Calculated properties

1. SrNiIn4 intermetallic (Cmcm), (110)-oriented surface, 4.3 Å thick film: DFT (r2SCAN) WF 3.66 eV
2. Zr2VPdN (zirconium vanadium palladium nitride) (P4/mmm), nitrogen-site carbon (C_N), 1/6 substitution: DFT (r2SCAN) (remark: doubtful: the cells may be in different spin or electronic states, so their differences needn't come from the stated change) average DOS within approximately ±0.4 eV of the Fermi level 0.610 states/eV per atom, net spin magnetic moment per cell 8.306 μB